Computed values

Task: estimate the HSE06-D3(BJ)//r2SCAN+rVV10 result for the reaction O-H* + Al(acac)3 → O-Al(acac)2* + Hacac (first ligand exchange) on hydroxylated α-Al$_{2}$O$_{3}$(0001), with 15.3 bridging OH per nm² (periodic cell with a 1.37 nm² cross section).
Answer: computed pre-reaction bandgap of the thin slab with surface states included 5.60 eV, highest occupied level of the slab relative to the vacuum level before the reaction -6.36 eV and lowest unoccupied orbital energy of the unreacted slab on the vacuum scale -0.76 eV

Q: What does r2SCAN+rVV10 give for the reaction O-AlMe2* + MeOH → O-AlMe(OMe)* + CH4 (co-reactant's ligand exchange; following O-H* + AlMe3 → O-AlMe2* + CH4; the grafted Al is bonded to one O and one OH of the surface) on OH-terminated α-cristobalite SiO$_{2}$(101) with 4.9 OH nm⁻² as single silanols (periodic cell with a 1.63 nm² cross section)?
A: The computed pre-reaction bandgap of the thin slab with surface states included is 5.11 eV, the computed E$_{gap}$ (thin slab, incl. surface states, TS) is 5.74 eV and the computed thin-slab E$_{g}$ including surface states after reaction and desorption of any gaseous byproduct is 6.25 eV.

Task: estimate the HSE06-D3(BJ)//r2SCAN+rVV10 result for the etch step (*N)2(*NH)Si(OH) + H2O(g) + H2O(g) → (*N)(*NH)Si(OH)2 + *NH + H2O(g) (H2O breaking the Si-N back bond (to *N), with a second H2O as the proton's relay) on (0001)-oriented β-Si$_{3}$N$_{4}$ covered by NH$_{2}$ and NH species at respective areal densities of 6.0 and 6.0 per nm² (periodic slab with a lateral area of 1.50 nm²).
Answer: computed pre-reaction bandgap of the thin slab with surface states 4.39 eV, highest occupied level of the slab relative to the vacuum level before reaction -5.08 eV, slab conduction band minimum (CBM) including surface states, relative to vacuum, before reaction -0.69 eV, computed E$_{g}$ (thin slab with surface states, after the step, any gaseous product desorbed) 4.12 eV, E$_{HOMO}$ − E$_{vac}$ of the slab (after the step, any gaseous product desorbed) -4.86 eV and slab LUMO energy vs. vacuum after reaction, with any gas-phase product removed -0.74 eV

Task: estimate the r2SCAN+rVV10 result for the etch step F(g) → F (on the site's neighbour Si), with the surface's Si-Si (the named bond) parted (the first reaction of F• near the Si-Si chain bond of (*Si)(*SiH)SiF2; once the site has reacted with 1 HF) on hydrogen-terminated silicon (110) with one Si-H bond per top-layer atom (periodic slab with a lateral area of 1.25 nm²) (remark: its k-points omit Γ, so the gap may be too wide).
Answer: computed pre-reaction bandgap of the thin slab with surface states 2.05 eV and computed post-reaction thin-slab bandgap (products adsorbed, surface states included) 0.95 eV

Q: What does HSE06-D3(BJ)//r2SCAN+rVV10 give for the etch step CH3Cl(g) → CH3 (on 1 Ge) + Cl (on 1 Ge) (CH3Cl breaking its C-Cl bond) on bare Ge(111), with adatoms and rest atoms (2×2) (1.66 nm² cell) (remark: its k-points omit Γ, so the gap may be too wide)?
A: The computed pre-reaction bandgap of the thin slab with surface states is 0.86 eV, the highest occupied level of the slab relative to the vacuum level before reaction is -4.87 eV, the slab conduction band minimum (CBM) including surface states, relative to vacuum, before reaction is -4.01 eV, the computed electronic gap of the thin slab model at the TS geometry, counting surface states is 0.84 eV and the computed post-reaction thin-slab bandgap (products adsorbed, surface states included) is 0.80 eV.

Task: estimate the r2SCAN+rVV10 result for the reaction O-H* + O-SiH3* → (O)2SiH2* + H2 (later ligand exchange; following O-H* + SiH3(NiPr2) → O-SiH3* + HNiPr2; the grafted Si is bonded to two O of the surface) on hydroxylated m-HfO$_{2}$($\bar{1}$11) slab carrying 2.3 terminal OH and 2.3 bridging OH groups per square nanometre (periodic cell with a 1.31 nm² cross section).
Answer: computed pre-reaction bandgap of the thin slab with surface states included 4.39 eV and computed thin-slab E$_{g}$ including surface states after reaction and desorption of any gaseous byproduct 4.69 eV

Q: What does HSE06-D3(BJ)//r2SCAN+rVV10 give for the reaction Ga(CH3)3(g) + H* → Ga(CH3)2* + CH4(g) (exchange with a surface group; the two bonds swap partners) at a surface Ge atom next to Ge on H-passivated Si(001)-2×1 (periodic cell with a 2.36 nm² cross section) (remark: its k-points omit Γ, so the gap may be too wide)?
A: The computed pre-reaction bandgap of the thin slab with surface states included is 2.42 eV, the highest occupied level of the slab relative to the vacuum level before the reaction is -5.61 eV, the lowest unoccupied orbital energy of the unreacted slab on the vacuum scale is -3.19 eV, the computed E$_{gap}$ (thin slab, incl. surface states, TS) is 2.41 eV, the computed thin-slab E$_{g}$ including surface states after reaction and desorption of any gaseous byproduct is 2.41 eV and the E$_{HOMO}$ − E$_{vac}$ of the slab after the reaction step with any gaseous product removed is -5.44 eV.